According to r2SCAN + a Boltzmann size-effect model, Cu2Cd Laves phase (#194) ((10-11) top surface, current in that plane and perpendicular to [-12-10], single crystal with fully diffuse surfaces) (remark: not checked against measurements; its bulk resistivity comes from a calculation that missed its lab check) has a thin-film resistivity at 295 K (5 nm thick) of 17.8 μΩ cm, a thin-film resistivity at 295 K (10 nm thick) of 13.0 μΩ cm and a thin-film resistivity at 295 K (20 nm thick) of 10.4 μΩ cm.

According to r2SCAN on r2SCAN+rVV10 geometries, a free-standing (110) film of 4 cation layers cut from tetragonal (P42/nmc) HfO2 (indexed on a 3.6 × 3.6 × 5.2 Å cell, bare, held to its symmetry) (remark: not checked against measurements; keeps its phase only while its symmetry is held) has a surface energy (mean of both faces) of 2.2 J/m², an energy relative to the bulk monoclinic (P21/c) phase of 1055.7 meV per cation and a magnitude of the difference between its faces' vacuum levels of 0.00 eV.

According to PBEsol Born charges, the cell's unreacted Si-H bonds (9, held in place) around the step SbH3(g) → SbH2* + H* (at two bonded surface atoms (bare Si and bare Si)) on otherwise H-covered Si(110) (1.3 nm² cell) (remark: not checked against measurements; rough, from few k-points) has a summed infrared intensity of their stretches (before the step, field normal to the surface) of 68 km/mol.

According to HSE06 on r2SCAN+rVV10 geometries, polar orthorhombic (Pca21) ZrO2 with Ge on 6.25% of the cation sites (clamped to the polar phase's (111) plane at -2% biaxial strain, in its own lowest orientation, one quasi-random Zr30Ge2O64 cell) (remark: not checked against measurements) has an energy relative to the polar Pca21 film of -0.8 meV per formula unit.

According to GGA-PBEsol, La2BiN (P4/nmm) (r2SCAN structure) (remark: without dispersion, so weakly bound layers or chains may lie too far apart; it has a gap, or nearly one, in some functional, so may be no metal) has a ballistic conductance per area (across the (001) plane) of 0.0497 ×10¹⁵ S/m², a ballistic conductance per area (across the (100) plane) of 0.0470 ×10¹⁵ S/m², a ballistic conductance per area (across the (110) plane) of 0.0494 ×10¹⁵ S/m², a ballistic conductance per area (across the (101) plane) of 0.0518 ×10¹⁵ S/m² and a ballistic conductance per area (across the (111) plane) of 0.0523 ×10¹⁵ S/m².

According to rev-vdW-DF2, AlHCl on the mixed aluminum/scandium-terminated Al3Sc (111) surface (remark: this method missed its lab check) has a formation energy (against Al(s) and HCl(g)) of -1.93 eV.

According to r2SCAN+rVV10, the reaction O-H* + RuCpEt(CO)2 → O-RuEt(CO)2* + CpH (RuCpEt(CO)2 = dicarbonyl(cyclopentadienyl)(ethyl)ruthenium) on amorphous SiO2 with 4.1 OH per 100 Å² of surface (1.45 nm² cell) (remark: one patch of a glass that a learned potential made; the reference surface relaxed to a lower form; the slab has a lower form) has a length of the new Ru-O bond in the product of 2.01 Å.

According to r2SCAN + a Boltzmann size-effect model, ScCu2Si2 (I4/mmm) ((101) top surface, current in that plane and perpendicular to [010], single crystal with fully diffuse surfaces) (remark: not checked against measurements; its bulk resistivity comes from a calculation that missed its lab check) has a thin-film resistivity at 295 K (5 nm thick) of 26.7 μΩ cm, a thin-film resistivity at 295 K (10 nm thick) of 19.1 μΩ cm and a thin-film resistivity at 295 K (20 nm thick) of 14.8 μΩ cm.

According to r²SCAN, an O atom (bonded to 2 In and 1 Ga; 3.68 Å from the defect) at interstitial H (charge +1; as a hydroxyl; nearest metals Ga at 2.4 Å, Ga at 2.6 Å, In at 2.6 Å, Ga at 2.8 Å and Ga at 2.9 Å) in amorphous oxide with a metal composition of In:Ga:Zn = 1:4:1 (remark: such values missed their lab check; a learned potential made the glass; includes a lasting rearrangement of the glass) has a quadrupole coupling C_Q of ¹⁷O of 4.95 MHz and a field-gradient asymmetry η of 0.58.

At the r2SCAN+rVV10 level, the reaction O-H* + Ru(tmm)(CO)3 → O-Ru(CO)3(tmm·H)* (Ru(tmm)(CO)3 = tricarbonyl(trimethylenemethane)ruthenium) at a full inhibitor layer of butanethiol (bound by BuSH + OH* → C4H9S* + H2O; 3.1 per nm²) on amorphous Ta2O5 with 4.7 OH per nm² (1.27 nm² cell) (remark: not checked against measurements; one patch of a glass that a learned potential made; the slab has a lower form) shows a transition-state energy (relative to the separated reactants) of 0.95 eV, an activation barrier (from the adsorbed state) of 1.64 eV, a shift of the transition-state energy by the inhibitor (inhibited less uninhibited surface, each at its best site) of 0.69 eV and a reaction energy (from the separated reactants to the adsorbed products) of -0.59 eV.

At the PBE0-D3(BJ)/SMD//B3LYP-D4 level, the aqueous etch step in which H2O, aided by the F⁻ ion, breaks the Si-O bond of the SiO2 model cluster Si(OH)3-OSiH3 (3 further explicit waters, etchant at 1 mol/L, associative path) (remark: this method missed its lab check) shows a Gibbs energy barrier at 25 °C (largest rise from the reactants or any minimum reached first) of 70.9 kJ/mol and a log10 of the Eyring rate per bond in s⁻¹ (25 °C, 1 mol/L of etchant) of 0.4.

At the HSE level, C on O's site in alpha-Al2O3 (R-3c) (charge +1, spin 1/2, about C1 symmetry, nucleus: Al with 5 O at 1.81 to 2.06 Å, 2.41 Å from the atom with the most spin) (remark: this charge is never the stable one; the isotropic part lacks core polarization) shows an isotropic ²⁷Al hyperfine coupling a of 10.1 MHz and an axial ²⁷Al hyperfine coupling b (A∥ = a + 2b) of 5.17 MHz.

According to r2SCAN with semicore states, a Ga atom (bonded to 4 O at 1.82 to 1.88 Å) (the 2nd highest in coupling of 3 such) in amorphous InGaZnO4 of low density (4.75 g/cm³) (defect-free, quenched sample 2) (remark: such values missed their lab check; a learned potential made the glass) has a quadrupole coupling C_Q of ⁷¹Ga of 13.4 MHz.

At the RPBE ΔSCF on r2SCAN+rVV10 geometries level, a surface Cu atom (bonded to 9 Cu, and to Cl and Mo of the adsorbate; 0.1 Å above the adsorbate-free surface's top heavy atom; one of 2 alike) beside intact adsorbed MoCl5 on uncovered (111) face of copper (coverage 1.14 per nm²) (remark: its lab check passed, but had no case like this; may include a change of magnetic state) shows a core-level Cu 2p3/2 binding energy (from the Fermi level, calibrated to one measured line) of 932.73 eV and a core-level Cu 2p3/2 binding-energy shift (relative to the substrate's own line) of -0.08 eV.

At the GGA-PBEsol level, copper displaced off-center from the zirconium lattice site in zirconium disilicide (ZrSi2) (#63) (remark: not checked against measurements) shows a formation energy relative to that of Cu's most stable site (extreme Zr-rich limit, where a native defect costs no energy) of 4.67 eV, a formation energy relative to that of Cu's most stable site (extreme Si-rich limit, where a native defect costs no energy) of 0.00 eV and a formation energy relative to that of Cu's most stable site (chemical potentials midway between their two extremes) of 1.94 eV.

At the r²SCAN level, oxygen at the coincidence-lattice interface of copper (111) with the aluminum-terminated (0001) face of α-phase Al2O3 (one solute atom per 0.72 nm², matched at 13:4 surface cells, rotated by 13.9°, Al2O3 strained by -4.2% and -4.2%) (remark: this method missed its lab check; an idealized interface, with no sites tried inside the Al2O3; the cell's two interfaces act on each other across the thin layer; the fracture surfaces are metastable) shows a Rice-Wang change in the work of separation per solute atom (negative if embrittling) (solute on the Cu fracture surface) of 0.29 eV and a change in the work of separation per area (solute on the Cu fracture surface) of 0.06 J/m².

At the DD-RSH-CAM level, a Sb-on-Zn substitution in zinc-blende ZnSe (#216) shows a distance from the Sb atom to its nearest neighbour, Se (charge 0) of 2.67 Å, a displacement of the Sb atom from the lattice site (charge 0) of 0.94 Å, a distance from the Sb atom to its nearest neighbour, Se (charge -1) of 2.71 Å and a displacement of the Sb atom from the lattice site (charge -1) of 1.05 Å.

At the LC-ωPBE-D3(BJ)/SMD//B3LYP-D4 level, H3PO4-mediated hydrolytic scission of the Si–O bond in aqueous Si(OH)3-OZr(OH)3 (a molecular model of zirconium silicate) (3 further explicit waters, etchant at 1 mol/L, associative path) (remark: this method missed its lab check; includes the metal's uptake of water; the metal may hold too few waters; forms with a further bridge, which can be much lower, were left out) shows a Gibbs energy of the reactant complex relative to the separated reactants (25 °C) of -63.5 kJ/mol, a Gibbs energy of the first transition state relative to the separated reactants (Si-O forms, 25 °C) of 17.6 kJ/mol, a Gibbs energy of the first intermediate relative to the separated reactants (adduct, 25 °C) of 5.9 kJ/mol, a Gibbs energy of the second intermediate relative to the separated reactants (adduct, 25 °C) of 5.7 kJ/mol, a Gibbs energy of the third transition state relative to the separated reactants (Si-O breaks, 25 °C) of 23.3 kJ/mol and a Gibbs energy of the product complex relative to the separated reactants (25 °C) of -65.6 kJ/mol.

At the r²SCAN level, Ta on La's site in hexagonal La2O3 (P-3m1) shows a distance from the Ta atom to its nearest neighbour, O (charge +2) of 2.02 Å, a displacement of the Ta atom from the lattice site (charge +2) of 0.22 Å, a distance from the Ta atom to its nearest neighbour, O (charge +1) of 1.96 Å, a displacement of the Ta atom from the lattice site (charge +1) of 0.45 Å, a distance from the Ta atom to its nearest neighbour, O (charge 0) of 1.94 Å and a displacement of the Ta atom from the lattice site (charge 0) of 0.84 Å.

According to PBE0-D3(BJ)//ωB97X-D3(BJ), gaseous FeBr(CO) (name: bromo(carbonyl)iron) (remark: not checked against measurements) has a vertical ionization energy of 8.64 eV, an adiabatic ionization energy of 8.19 eV, a vertical electron affinity of 1.17 eV, an adiabatic electron affinity of 1.38 eV and an anion vertical detachment energy of 1.53 eV.

According to rev-vdW-DF2, a bilayer of GaSe-type In2SSe (S-In-In-Se from the bottom) on InSe in AbbA BccB stacking (sites lettered from the bottom, anions in capitals, strained to a common lattice) (remark: not checked against measurements) has an electrostatic potential step (vacuum above minus below) of 163.5 mV, an interlayer shear mode of rigid layers of 14.0 cm-1 and an interlayer breathing mode of rigid layers of 23.8 cm-1.

At the r²SCAN level, the intrinsic-type stacking fault on the (111) plane of rhodium (Rh) (#225) (under 2% tensile biaxial strain in the plane) (remark: not checked against measurements) shows a fault energy of 207 mJ/m².

At the r2SCAN-D4//ωB97X-D3(BJ) level, the gas-phase ion-pair formation e⁻ + Hf(CH2SiMe3)Cl3 → Hf(CH2SiMe3)Cl2⁺ (rearranged) + Cl⁻ + e⁻ (remark: not checked against measurements) shows a thermochemical threshold energy at 0 K of 7.52 eV.

According to HSE06 + Boltzmann transport with a constant mean free path, LuIrSn (P-62m) (r2SCAN structure) (remark: the same calculation in r2SCAN missed its lab check; a component's sign depends on the scattering that is assumed; so anisotropic that a polycrystal's value can lie far from the mean) has an ordinary weak-field Hall coefficient at 295 K (negative if electron-like) (field along a) of -0.328 ×10⁻¹⁰ m³/C, an ordinary weak-field Hall coefficient at 295 K (negative if electron-like) (field along c) of 13.5 ×10⁻¹⁰ m³/C and an ordinary weak-field Hall coefficient at 295 K (negative if electron-like) (averaged over directions) of 4.29 ×10⁻¹⁰ m³/C.

At the LDA level, antipolar orthorhombic HfO2 (Pbca) with 3.12% of the cations replaced by Y and 1.56% of the anions by F (stress-free, one quasi-random Hf31YO63F cell) (remark: not checked against measurements) shows a shortest edge of the pseudocubic cell of 4.959 Å, a middle edge of the pseudocubic cell of 5.014 Å and a longest edge of the pseudocubic cell of 5.184 Å.

At the r²SCAN level, the junction of two (0001)-oriented hexagonal close-packed ruthenium crystals separated by 4 atomic planes of (001)-oriented TiC in the sodium chloride structure (listed from the bottom up, matched at 15:10:15 surface cells, strained by up to 1.8%, each crystal's close-packed rows turned from the last one's by 4° then 4°) (remark: an idealized interface) shows an interlayer spacing (between the TiC and the upper Ru) of 2.09 Å, a shortest C-Ru distance (between the TiC and the upper Ru) of 2.05 Å and a shortest Ti-Ru distance (between the TiC and the upper Ru) of 2.46 Å.

According to LAK on r2SCAN geometries, an O atom (neighbours Zn at 2.04 Å (which has 4 O), In at 2.17 Å (5 O), In at 2.24 Å (5 O), In at 2.26 Å (5 O); 2.33 Å from the defect) at interstitial H (charge 0; as H on metal; nearest metals In at 2.0 Å, In at 2.2 Å, Ga at 2.3 Å, In at 2.5 Å and In at 3.3 Å) in amorphous oxide with a metal composition of In:Ga:Zn = 4:2:3 (remark: a learned potential made the glass; this form is never the stable one in HSE06) has an isotropic ¹⁷O hyperfine coupling of -34.0 MHz, a principal ¹⁷O hyperfine value (smallest in size) of -17.0 MHz, a principal ¹⁷O hyperfine value (middle in size) of -17.5 MHz and a principal ¹⁷O hyperfine value (largest in size) of -67.5 MHz.

According to r2SCAN+rVV10, GeH4 adsorbed on Mo(110), with half a layer of O in threefold hollows (2×1) (coverage 0.89 per nm², reacted: split into GeH3 (on Mo) and H (on Mo), 1 Ge-H bond opened) (remark: not checked against measurements; other products may be lower) has a reactive adsorption energy from the gas (negative if exothermic) of -1.47 eV.

According to DD-PBE0 on r2SCAN geometries, a single La impurity in OSG (SiCOH) with a CH3/Si ratio of 1 (charge +1, Fermi level at mid-gap, mean over cells' lowest sites) (remark: not checked against measurements; the glass is a bond-switching model) has a solution energy (against a free La atom) of -4.43 eV.

According to transition-state theory on r2SCAN+rVV10, one Ar atom in organosilicate glass (SiCOH) with CH2 as a quarter of its bridges (modelled as Si32C16O48H32) (at one cell's bottleneck, in a ring of 11 Si, 3 C and 8 O atoms, centred 0.89 Å from the nearest atom of the undisturbed glass, closest contact Ar to H 2.37 Å) (remark: not checked against measurements; the glass is a bond-switching model; uncertain by an order of magnitude or more; a real film may be far more permeable) has a log10 of the permeability in mol/(m s Pa) (that cell's, dilute gas, 200 °C) of -26.3 and a log10 of the permeability in mol/(m s Pa) (that cell's, dilute gas, 400 °C) of -22.7.

According to r2SCAN-D4//PBE0-D3(BJ), the gas-phase reaction CH3N(CH3)CHCH2 → CH3N(CH2)CHCH2 + H (remark: not checked against measurements) has a reaction enthalpy at 298 K of 356.3 kJ/mol.

At the transition-state theory on ωB97M-V//PBE0-D3(BJ) level, the gas-phase reaction Hf(NHtBu)(NMe2)3 → Hf(NH2)(NMe2)3 + Me2C=CH2 (remark: not checked against measurements) shows a log10 of the high-pressure rate constant in s⁻¹ (200 °C) of -19.2, a log10 of the high-pressure rate constant in s⁻¹ (300 °C) of -13.5 and a log10 of the high-pressure rate constant in s⁻¹ (400 °C) of -9.5.